Simulation summary

HSE06 predicts that the Va_Al-S_N complex in AlN (aluminum nitride) (charge -1, spin 1/2, about C1 symmetry, nucleus: S with 3 Al at 2.21 to 2.24 Å, part of the defect, 3.0 Å from the atom with the most spin) (remark: the isotropic part lacks core polarization) has an isotropic ³³S hyperfine coupling a of 24.3 MHz and an axial ³³S hyperfine coupling b (A∥ = a + 2b) of 4.40 MHz.

DD-PBE0 on HSE06 geometries gives the S_O-Hf_Si complex in alpha-quartz silica (space group P3_221) (charge +3, spin 1/2, about C1 symmetry, nucleus: S with 1 O at 1.58 Å and 1 Si at 2.34 Å, part of the defect and with the most spin) (remark: the isotropic part lacks core polarization) an isotropic ³³S hyperfine coupling a of 49.0 MHz and an axial ³³S hyperfine coupling b (A∥ = a + 2b) of 83.6 MHz.